Simulation summary

We ran r2SCAN molecular dynamics on the Al recoil in AlSb (aluminium antimonide) [F-43m] (struck atom bonded to 4 Sb, 11.9 eV transferred, single event, 144 atoms per cell, 0 K, initial momentum ~3° off [110] and 38° off the direction to a bonded atom, Al lying 4.4 Å downrange at a lateral offset of 0.2 Å) and found that its displacement of the primary knock-on atom from its lattice site at 406.05 fs is 7.01 Å, its displacement of the primary knock-on atom from its lattice site at 610.58 fs is 5.86 Å, its displacement of the primary knock-on atom from its lattice site at 914.6 fs is 4.04 Å and its displacement of the primary knock-on atom from its lattice site at 1367.49 fs is 4.07 Å.

We ran r2SCAN molecular dynamics on the B recoil in BN (boron nitride) [F-43m] (PKA coordinated by 4 N, 184-atom supercell, 0 K, recoil direction [-1 0.15 0.55], 46° from the direction to a bonded neighbor, impact parameter 0.7 Å with the N atom 2.9 Å ahead, single trajectory, PKA energy 97.2 eV) and found that its displacement of the primary knock-on atom from its lattice site at 23.05 fs is 3.80 Å, its displacement of the primary knock-on atom from its lattice site at 34.42 fs is 3.87 Å, its displacement of the primary knock-on atom from its lattice site at 51.45 fs is 3.40 Å, its displacement of the primary knock-on atom from its lattice site at 76.62 fs is 2.89 Å, its displacement of the primary knock-on atom from its lattice site at 114.61 fs is 2.55 Å and its displacement of the primary knock-on atom from its lattice site at 172.57 fs is 2.60 Å.